* Ag1 Au1 N1 Sr4 [Cmcm, orthorhombic]: r2SCAN permittivity at 633 nm (ε1) 0.05, permittivity at 633 nm (ε2) 5.9